At the BEEF-vdW level, Co₅Pb (space group Cmmm) shows a net magnetic moment of 1.18 μB per atom.
According to rev-vdW-DF2, VZrPt₂S₈ (space group P3m1) has a net magnetic moment of 0.09 μB per atom.